Calculated properties

Compound & Space group & System & Theory & Remark & Computed band gap [eV] \\
\hline
NbMoPt6 & P4/mmm & -1.5% biaxial strain in the (001) plane & MN15-L & - & 0.00 \\
TiTa$_{3}$C$_{3}$Si & R3m & - & HSE06 & - & 0.00 \\
Al4As3Sb & I-42m & - & r²SCAN+rVV10 & - & 1.41 \\
SnSiN2 & Ima2 & at 10 GPa & B1WC & - & 0.90 \\
Mo2Mn & I4/mmm & on the lattice of Nb2Mn & LDA & - & 0.00 \\
Ag2YAsO4 & P2/m & on the lattice of Na2YAsO4 & LDA & - & 0.00 \\
Be2Ge2PSbAs2 & Pm & P1 order with 50% unlike pairs & PBEsol & doubtful: it relaxed to a cell whose proportions differ from the given one's by over 8% & 0.00 \\
In$_{2}$Ga$_{5}$As$_{6}$Sb & R3m & - & AM05 & - & 0.00 \\
Pb$_{3}$Mg$_{3}$SSe$_{5}$ & P3m1 & [0001], [1$\bar{1}$00] shear strain component = +4.5% & PBEsol+D3 & - & 0.53 \\
TiP4 & Cmmm & - & r²SCAN & - & 0.00 \\
Mg2Zn4SeTe5 & P3m1 & - & HSE06 & - & 1.68 \\
Ni$_{5}$PbAs & P4/mmm & in the unit cell of Ni$_{5}$GeAs & optB88-vdW & - & 0.00 \\
Ca$_{2}$Pb$_{3}$O$_{8}$ & C2/m & - & TPSS & - & 1.53 \\
ScCrO4 & I41/amd & started as I41/amd & LAK & - & 0.00 \\
Ag1 B1 Cd1 Hg1 Se4 & I-4, no. 82 & [100] axis strained by +3%, remaining dimensions unchanged & HSE06 & - & 0.80 \\
GaHfZr$_{2}$N$_{4}$ & P2/m & in the unit cell of ScHfZr$_{2}$N$_{4}$ & HSE06 & - & 0.00 \\
WIr8 & I4/mmm & - & HSE06 & - & 0.00 \\
RaMnSO$_{6}$ & P312 & under 6 GPa pressure & HSE12s & - & 4.10 \\
W$_{2}$CrSe$_{4}$Te$_{2}$ & P3m1 & under 8 GPa pressure & evGW0@r²SCAN & - & 0.58 \\
RbICl$_{6}$ & R$\bar{3}$m & - & HSE06 & - & 2.46 \\
Ta$_{2}$TiSi$_{3}$C$_{6}$ & P3m1 & (11$\bar{2}$0) plane strained biaxially by +3%, remaining dimensions unchanged & HLE17 & - & 0.00 \\
C4HN5 & P21/c & at 6 GPa & HSE06+D3(BJ) & - & 4.81 \\
C$_{3}$H$_{5}$N$_{9}$ & P$\bar{1}$ & - & LDA & - & 3.23 \\
Cs$_{6}$OSe$_{2}$ & P$\bar{3}$m1 & under 0.5 GPa pressure & DD-r²SCANH & - & 3.63 \\